Simulation summary

PBEsol run on Mo [Im-3m], ordered substitutional alloy with Mn occupying 1/16 of the Mo sites, charge-neutral Mo15Mn cell with Pm-3m symmetry, uniaxial tensile loading along [100], all other stress components relaxed to zero (remark: may be of another magnetic state) finished: true tensile stress σ at ε = 12.5% = 26.8 GPa, true tensile stress σ at ε = 13.8% = 26.1 GPa, true tensile stress σ at ε = 15% = 24.6 GPa